Within HSE06, a C atom (bonded to 4 Si at 1.83 to 1.91 Å; 2.2 Å from the defect's centre; 2.2 Å into the 4H-SiC from the interface) at interstitial H (charge -1; 3.7 Å into the 4H-SiC from the interface) in a stack of nitrided SiO2/4H-SiC(11-20) (remark: one small model of the interface) is found to have a net charge on C from ground-state IAO population analysis of -1.13 e.